First-principles data

1. CdTe(110) surface, 11.5 Å film: PBEsol γ_surf 0.28 J/m2
2. Al3As2Sb(100) surface (space group Imm2, orthorhombic), 8.3 Å film: PBEsol γ_surf 0.71 J/m2
3. ordered Cd0.5Zn0.5Se(11-20) surface (space group R3m, rhombohedral), 8.3 Å film: r2SCAN γ_surf 0.33 J/m2
4. t-HfO2(100) surface, 8.9 Å film: LDA (remark: doubtful: it includes the strain energy of another functional's geometry) γ_surf 1.86 J/m2
5. HfTi2CN2(110) surface (space group I4/mmm, tetragonal), 8.8 Å film: RPBE (remark: doubtful: it includes the strain energy of another functional's geometry) γ_surf 1.05 J/m2
6. ordered InBr0.5I0.5(010) surface (space group Amm2, orthorhombic), 11.6 Å film: PBEsol γ_surf 0.18 J/m2
7. gamma′-Co3Ta(111) surface, 8.3 Å film: WC (remark: doubtful: it includes the strain energy of another functional's geometry) γ_surf 3.31 J/m2
8. Bi2Ca2Sr2O(100) surface (space group Imm2, orthorhombic), 9.6 Å film: PBEsol γ_surf 0.72 J/m2
9. CuLiCl2(11-20) surface (space group P3m1, trigonal), 7.8 Å film: PBE+D3 (remark: doubtful: it includes the strain energy of another functional's geometry) γ_surf 0.28 J/m2
10. PdCo(100) surface (space group Pmmn, orthorhombic), 4.0 Å film: optB88-vdW (remark: doubtful: it includes the strain energy of another functional's geometry) γ_surf 2.14 J/m2
11. HgMgSeTe(11-20) surface (space group P3m1, trigonal), 4.4 Å film: PET-MAD-S 1.6 (machine-learned potential) γ_surf 0.23 J/m2
12. Be2CaGe2(100) surface (space group P4/nmm, tetragonal), 6.0 Å film: LDA (remark: doubtful: it includes the strain energy of another functional's geometry) γ_surf 1.20 J/m2
13. ordered Ga0.5Al0.5N(11-20) surface (space group P3m1, trigonal), 4.7 Å film: revPBE (remark: doubtful: it includes the strain energy of another functional's geometry) γ_surf 2.04 J/m2
14. PdIrGe2(010) surface (space group Pmc2_1, orthorhombic), 18.6 Å film: PBEsol γ_surf 1.69 J/m2
15. SnPb4SeTe4(100) surface (space group Imm2, orthorhombic), 6.9 Å film: revPBE (remark: doubtful: it includes the strain energy of another functional's geometry) γ_surf 0.37 J/m2
16. NiCoSi2(110) surface (space group Pmm2, orthorhombic), 8.7 Å film: r2SCAN (remark: doubtful: it includes the strain energy of another functional's geometry) γ_surf 1.46 J/m2